{"formula": "Sn7Ir5", "sg": "I4mm, #107", "xc": "DFT-r2SCAN", "middle principal plasma frequency normalised by the highest": 1, "solar-weighted absorptance of a planar surface [%]": 52, "visible light transmission (VLT) at 10 nm film thickness [%]": 25, "−Re(ε)/Im(ε) at a wavelength of 633 nm": 0.00, "reflectance (633 nm) [%]": 45, "ΔR between polarizations at 633 nm [points]": 4}
{"formula": "CuYSi2", "sg": "Cmcm, #63", "xc": "DFT-r2SCAN", "D_calc [g/cc]": 5.15, "ΔE vs. competing phases [meV atom⁻¹]": 39, "cohesive energy per atom [eV atom⁻¹]": 4.97, "Fermi-level density of states [per eV per atom]": 0.20}
{"formula": "Fe4VTi5", "sg": "R-3m, #166", "case": "(01-12) slab", "xc": "DFT-r2SCAN", "surface formation energy [J/m^2]": 2.52}
{"formula": "Sr3Ge2N2", "sg": "P2_1/m, #11", "xc": "DFT-r2SCAN", "resistivity scaling figure of merit ρ0 × λ [10⁻¹⁶ Ω m²]": 50.9, "resistivity–mean free path product along the most favorable axis [10⁻¹⁶ Ω m²]": 17.7, "net transport spin polarization along the majority-spin direction [%]": 0.00}
{"formula": "Fe4Ti2O9", "sg": "P1", "case": "transition: Curie", "xc": "r²SCAN+U", "ΔE (magnetically ordered → spin-disordered) [meV per spin]": 79, "fraction of the local moment magnitude retained in the spin-disordered state [%]": 101, "pressure change on spin disordering [GPa]": 0.9}
{"formula": "ZnMg2S3", "sg": "Cc, #9", "xc": "G0W0 from r²SCAN", "calculated difference between the direct and fundamental G0W0 band gaps without excitonic effects [eV]": 0.00}
{"formula": "Cd2GeSiP4", "sg": "I-4", "xc": "DFT-r2SCAN", "bulk modulus [GPa]": 78}
{"formula": "Pd7Mo", "sg": "C2/m, #12", "xc": "DFT-r2SCAN", "modulus of rigidity (G) [GPa]": 75, "Young's modulus [GPa]": 201}